Compound & Space group & System & Functional & Conduction band minimum below the vacuum level [eV] \\
\hline
MgGeN2 & P3m1 & (11-20) surface, 12.8 Å film & DFT (PBEsol) & 4.03 \\
ordered Sn0.5Si0.5O2 & Pmn21, No. 31 & (100) surface plane, 7.4 Å film & r2SCAN meta-GGA & 5.64 \\